## CuMnTe<sub>4</sub>O<sub>10</sub> (P4<sub>2</sub>/nbc, No. 133)
r2SCAN+U results
average phonon frequency of the Cu atoms: 189 cm^-1
average phonon frequency of the Mn atoms: 180 cm^-1
average phonon frequency of the Te atoms: 181 cm^-1
average phonon frequency of the O atoms: 424 cm^-1

## C8H10MnN12 (P-1)
r2SCAN+rVV10 results
average phonon frequency of the Mn atoms: 175 cm^-1
average phonon frequency of the C atoms: 876 cm^-1
average phonon frequency of the N atoms: 654 cm^-1
average phonon frequency of the H atoms: 1689 cm^-1

## LuScO<sub>3</sub> (lutetium scandate) (P6<sub>3</sub>cm, No. 185)
r2SCAN results
average phonon frequency of the Lu atoms: 130 cm^-1
average phonon frequency of the Sc atoms: 310 cm^-1
average phonon frequency of the O atoms: 424 cm^-1

## CuPt<sub>3</sub>O<sub>8</sub> (R-3m, No. 166)
r2SCAN+rVV10 results
average phonon frequency ⟨ω⟩: 402 cm^-1
Debye temperature from the mean phonon frequency: 771 K
maximum phonon gap: 0 cm^-1
ZPE: 74.7 meV atom⁻¹
c<sub>v</sub> at 298 K: 0.277 kJ/(kg K)

## Ca<sub>3</sub>IrO<sub>6</sub> (P2<sub>1</sub>/c, No. 14)
r2SCAN results
average phonon frequency of the Ca atoms: 217 cm^-1
average phonon frequency of the Ir atoms: 200 cm^-1
average phonon frequency of the O atoms: 413 cm^-1

## Ca2ZrMoO6 (P21/c)
r2SCAN+U results
average phonon frequency of the Ca atoms: 205 cm^-1
average phonon frequency of the Zr atoms: 232 cm^-1
average phonon frequency of the Mo atoms: 247 cm^-1
average phonon frequency of the O atoms: 405 cm^-1

## Sr<sub>2</sub>Ge (distrontium germanide) (Fm-3m, No. 225)
r2SCAN results
average phonon frequency of the Sr atoms: 96 cm^-1
average phonon frequency of the Ge atoms: 115 cm^-1

## Ba<sub>2</sub>Cu<sub>2</sub>AlF<sub>12</sub> (P-1, No. 2)
r2SCAN results
average phonon frequency ⟨ω⟩: 273 cm^-1
Debye temperature from the mean phonon frequency: 524 K
maximum phonon gap: 57 cm^-1
ZPE: 50.8 meV atom⁻¹
c<sub>v</sub> at 298 K: 0.545 kJ/(kg K)

## Ga2S3 (Cmc21)
r2SCAN+rVV10 results
average phonon frequency of the Ga atoms: 164 cm^-1
average phonon frequency of the S atoms: 261 cm^-1

## AgRhGeS<sub>4</sub> (Imma, No. 74)
r2SCAN results
average phonon frequency of the Ag atoms: 93 cm^-1
average phonon frequency of the Rh atoms: 203 cm^-1
average phonon frequency of the Ge atoms: 173 cm^-1
average phonon frequency of the S atoms: 288 cm^-1

## γ-SeO2 (Pmc21)
r2SCAN+rVV10 results
average phonon frequency of the Se atoms: 233 cm^-1
average phonon frequency of the O atoms: 428 cm^-1

## C<sub>18</sub>H<sub>20</sub>CoN<sub>4</sub>O<sub>6</sub> (P-1, No. 2)
r2SCAN+rVV10 results
average phonon frequency of the N atoms: 763 cm^-1
average phonon frequency of the H atoms: 1672 cm^-1
average phonon frequency of the Co atoms: 207 cm^-1
average phonon frequency of the C atoms: 874 cm^-1
average phonon frequency of the O atoms: 462 cm^-1

## Ni<sub>2</sub>B (dinickel boride) (I4/mcm, No. 140)
r2SCAN results
average phonon frequency of the Ni atoms: 226 cm^-1
average phonon frequency of the B atoms: 466 cm^-1

## tysonite lanthanum fluoride (P-3c1, No. 165)
r2SCAN results
average phonon frequency of the La atoms: 140 cm^-1
average phonon frequency of the F atoms: 261 cm^-1

## Mn<sub>2</sub>Ga<sub>2</sub>Se<sub>5</sub> (P-3m1, No. 164)
r2SCAN+rVV10 results
average phonon frequency ⟨ω⟩: 147 cm^-1
Debye temperature from the mean phonon frequency: 282 K
maximum phonon gap: 51 cm^-1
ZPE: 27.3 meV atom⁻¹
c<sub>v</sub> at 298 K: 0.332 kJ/(kg K)

## BiCrSnO<sub>6</sub> (P4<sub>2</sub>nm, No. 102)
r2SCAN+U results
average phonon frequency ⟨ω⟩: 373 cm^-1
Debye temperature from the mean phonon frequency: 715 K
maximum phonon gap: 94 cm^-1
ZPE: 69.4 meV atom⁻¹
c<sub>v</sub> at 298 K: 0.354 kJ/(kg K)